Calculated properties

When K6Ni2O5 (C2/m) is calculated with r²SCAN, the max. atomic spin moment ms is 1.390 μB.